Computed values

HSE06+D3(BJ) run on a Se vacancy with added F near the interface of amorphous HfO2 on monolayer WSe2, 1.6 Å into the monolayer WSe2 from interface 1 (remark: one site in one model; shallow levels aren't counted; includes a wider rearrangement of the stack; its depth differs with its charge) finished: thermodynamically stable charge state for a Fermi energy at the VBM of single-layer WSe2 = 1 e, energetically favored charge state for a Fermi energy at the bottom of the conduction band of single-layer WSe2 = -2 e